Calculated properties

Cu2Li2MgO12Si4 [P-1] / r2SCAN+U / shear modulus G 58 GPa / modulus of elasticity in tension 144 GPa
S [Pnnm], (013) surface / r2SCAN+rVV10 / surface formation energy 0.15 J/m^2
NOTi2 (110) surface [P4/mmm] / DFT-r2SCAN / surface formation energy 1.16 J/m^2
Ca2GeN4Pb [Pmn2_1] / DFT-r2SCAN / volume 15.9 Å3/atom